H2HfSe (space group R3m, rhombohedral)
functional: LDA
computed band gap: 0.16 eV

Al2AsSb (space group P3m1), +1% biaxial strain in the (0001) plane, other dimensions held
functional: PBE0
computed band gap: 1.48 eV

GaIrRhZn (space group F-43m, cubic), biaxial ε_∥ = -1.5%, (110) plane
functional: HSE
computed band gap: 0.00 eV

C3Si2Ti (space group P3m1, trigonal), pressure: 20 GPa
functional: HSE
computed band gap: 2.00 eV

SrCo2As2 (space group I4/mmm)
functional: LDA
computed band gap: 0.00 eV

Na2SrSnCl6 (space group R3)
functional: B3LYP+SOC
computed band gap: 5.07 eV

Ag2Au2BaCa (space group P-3m1, trigonal)
functional: LDA
computed band gap: 0.00 eV

wurtzite InN (space group P63mc), +3% shear strain between [1-100] and [0001]
functional: r²SCAN
remark: doubtful: the gap is so narrow that the bands may be crossed or inverted
computed band gap: 0.04 eV
experiment: unstrained InN (P63mc): band gap 0.68 eV (300 K, direct)